F_O defect in amorphous InGaZnO4, O site originally coordinated by three In (2.06, 2.21, 2.24 Å) and one Zn (2.16 Å) by HSE06 (relaxed in HSE06) (remark: a learned potential made the glass; not checked against measurements; one site in one model; includes a lasting rearrangement of the glass) → (-/+) charge transition level below the CBM -1.31 eV